Computed values

* Ag4TaVP2O12 (Cm): GGA-PBEsol (remark: doubtful: the cell and its end members may not have kept one structure) enthalpy of mixing ΔH$_{mix}$ from the C2/m end members Ag$_2$VPO$_6$ and Ag$_2$TaPO$_6$ 6.723 meV per atom